compound & case & method & remark & result \\
\hline
aqueous conversion of [Zn(C3H2O4)2(H2O)]²⁻ (trigonal bipyramidal, singlet, ligand bound by 4 carboxyl O) to [Zn(C3H2O4)2]²⁻ (tetrahedral, singlet, ligand bound by 4 carboxyl O) & balanced by liquid water; ligand, in any protonation state: malonate & LC-ωPBE-D3(BJ)/SMD//B3LYP-D4 with no outer waters & not checked against measurements & standard-state Gibbs free energy change (25 °C) -8.9 kJ mol⁻¹ \\
dissociation of adsorbed SiCl$_{3}$CH$_{3}$ into adsorbed SiCl$_{2}$CH$_{3}$ and Cl on Mo(110) & - & RPBE//rev-vdW-DF2 & the saddle is mainly another motion than the bond's breaking; the reactant is unbound in this method, so this means little & activation energy from the adsorbed reactant 0.44 eV \\
NH$_{2}$ over fluorinated c-Y$_{2}$O$_{3}$(111) (bixbyite, 3.1 F_br per nm²) & molecular adsorption, coverage 0.52 nm⁻² & r²SCAN+rVV10 & - & shortest N-Y bond length between adsorbate and surface 2.43 Å; largest Δr(N–H) upon adsorption -0.007 Å \\
Chevrel-phase Mo$_{3}$S$_{4}$ & relaxed using the r2SCAN functional & PBEsol + Boltzmann transport with a constant mean free path & the same calculation in r2SCAN missed its lab check; the mean Hall coefficient's sign depends on the scattering that is assumed & ordinary Hall effect (OHE) coefficient in a weak a-axis magnetic field at 295 K (negative for electrons) -2.41 ×10⁻¹⁰ m³/C; low-field ordinary Hall coefficient R$_{H}$ at 295 K for B ∥ c 1.69 ×10⁻¹⁰ m³/C; low-field ordinary Hall constant at 295 K, averaged over field directions (positive if hole-like) -1.04 ×10⁻¹⁰ m³/C \\
amorphous SiO2 with 4.1 OH per nm² & reaction O-H* + HfCp(NMe2)3 → O-Hf(C5H5)(NMe2)2* + HNMe2 (HfCp(NMe2)3 = (cyclopentadienyl)tris(dimethylamido)hafnium) at a full inhibitor layer of acetic acid (bound by AcOH + OH* → C2H3O2* + H2O; 3.4 per nm²), 1.45 nm² cell & r²SCAN+rVV10 & an unconfirmed saddle; one patch of a glass that a learned potential made; the slab has a lower form & interatomic distance between the reacting hydrogen and nitrogen atoms at the transition state 1.02 Å; interatomic distance between the reacting hafnium and oxygen atoms at the transition state 2.79 Å; interatomic distance between the reacting oxygen and hydrogen atoms at the transition state 2.05 Å; interatomic distance between the reacting hafnium and nitrogen atoms at the transition state 2.51 Å \\
an adlayer of NH2 on Si-terminated Mo3Si(110) & 1.35 nm² cell & rev-vdW-DF2 & the surface itself rearranges; at best metastable in rev-vdW-DF2; a forced packing, past saturation & work function Φ at 17.7 nm⁻² 2.71 eV; q$_{Bader}$ per adsorbate (average, 17.7 nm⁻²) -0.70 e \\
clean (110) surface of RuAl & Al atom (in C2H6Al; bonded to 2 C, and to 2 Ru of the surface) of reacted AlHMe2 (split into C2H6Al (on Ru) and H (on Ru)), adsorbed at an areal density of 1.00/nm² & r²SCAN on r²SCAN+rVV10 geometries & other products may be lower & ground-state Bader charge of Al 1.99 e; Bader charge on Al in the core-hole state, including the charge of the hole 1.09 e; adsorbate's uptake of Bader electrons in response to core ionisation (overstates the charge transfer) 1.63 \\
one Pt atom on free-standing monolayer 1T-TiS2 with one S vacancy in the upper face & - & r²SCAN+rVV10 & not checked against measurements & penetration barrier from above, relative to the landing site 1.99 eV; energy barrier for penetration through the sheet from below, measured from the landing site 1.47 eV \\